| crystal | space group | system | theory | remark | surface formation energy [J m-2] | observed |
|---|---|---|---|---|---|---|
| Na$_2$BrF(110) | P4/mmm | thickness t = 5.6 Å | PET-MAD-S 1.6 (machine-learned potential) | - | 0.0 | - |
| VNbO$_5$(010) | Cm | thickness t = 7.4 Å | GGA-PBEsol | - | 0.5 | - |
| δ′-NbN(10$\bar{1}$0) | P6$_3$/mmc | thickness t = 7.8 Å | GGA-PBE | - | 2.2 | - |
| Ta$_3$Zr$_2$(0001) | R$\bar{3}$m | thickness t = 14.6 Å | EAM (force field) | - | 1.9 | - |
| Pb3Se2Te | Immm | (100) surface, 4.5 Å film | LAK | doubtful: it includes the strain energy of another functional's geometry | 0.2 | - |
| VWC | Pmn21 | (100) surface, 5.9 Å film | PET-OMAD-S (machine-learned potential) | - | 3.6 | - |
| Al$_4$CuPt(101) | P4/mmm | thickness t = 10.1 Å | GGA-PBE | - | 1.2 | - |
| MnSb(11$\bar{2}$0) | P6$_3$/mmc | thickness t = 8.0 Å | rev-vdW-DF2 | doubtful: it includes the strain energy of another functional's geometry | 1.2 | - |
| Mo | Im-3m | (110) surface, 17.9 Å film | PET-OMAD-S (machine-learned potential) | - | 3.0 | Mo (bcc, Im-3m): mean surface energy = 2.2 J/m² |
| ScAlN2 | P3m1 | (11-20) surface, 6.7 Å film | revPBE | doubtful: it includes the strain energy of another functional's geometry | 1.4 | - |
| Ta(111) | Im$\bar{3}$m | thickness t = 4.7 Å | EAM (force field) | - | 2.6 | Ta (Im-3m): mean surface energy = 2.5 J/m² (solid-vapor, at the melting point) |
| TiO2 | Pnma | (010) surface, 3.7 Å film | revPBE | - | 0.2 | TiO2 (rutile, P42/mnm): mean surface energy = 2.2 J/m² (calorimetry) |
| MoW$_4$(010) | Fmmm | thickness t = 6.8 Å | PET-OMAD-S (machine-learned potential) | - | 3.4 | - |
| MnNbAs2 | P-3m1 | (10-10) surface, 6.2 Å film | GGA-PBE | - | 1.0 | - |
| NbMo | Cmmm | (100) surface, 4.8 Å film | GGA-PBEsol | - | 3.3 | - |
| ZnTe(110) | - | thickness t = 4.4 Å | GGA-PBE | - | 0.2 | surface energy = 0.56 J/m² ((110) face, fracture energy, fracture experiments) |